DFT results

According to r²SCAN, TaVW6 in P4/mmm has a mean Bader charge (Ta) of 0.79 e, a mean Bader charge (V) of 0.86 e and a mean Bader charge (W) of -0.27 e.
At the r²SCAN level, PbHg4F10 (lead mercury fluoride) in I4/m shows a mean Bader charge (Pb) of 1.66 e, a mean Bader charge (Hg) of 1.37 e and a mean Bader charge (F) of -0.71 e.